DFT results

PBE gives Ba3HfZr2O9 (barium hafnium zirconium oxide) (Cmmm) (-1% (001) biaxial strain) a longest distance from O to its first shell of neighbours of 2.124 Å and a strain normal to the (001) plane of 0.557 %.
PBEsol predicts that FeSbSe3 (R3) (uniaxially strained by +1.6% along [11-20], zero transverse strain) has a net moment of 0.00 μB/atom.